alpha-Al₂O₃ (R3̄c), missing oxygen atom complexed with a missing oxygen atom, net charge 0 e / DFT (r2SCAN) (remark: such values missed their lab check, which had only other elements) / initial-state Al 2p core-level shift (CLS) in binding energy vs. pristine bulk, mean over 2 atoms 1.3 Å from the defect centre: -0.16 eV / initial-state Al 2p core-level shift (CLS) in binding energy vs. pristine bulk, mean over 2 atoms 2.8 Å from the defect centre: -0.02 eV / initial-state Al 2p core-level shift (CLS) in binding energy vs. pristine bulk, mean over 2 atoms 3.0 Å from the defect centre: 0.05 eV
w-AlN, missing aluminum atom complexed with aluminum-site boron, net charge -3 e / DFT (r2SCAN) (remark: such values missed their lab check, which had only other elements) / mean Al 2p BE shift vs. defect-free bulk in the initial-state approximation (3 atoms 4.0 Å from the defect centre, higher-valued of 2 groups at this distance): -0.98 eV / initial-state Al 2p core-level shift (CLS) in binding energy vs. pristine bulk, mean over 2 atoms 4.1 Å from the defect centre: -1.69 eV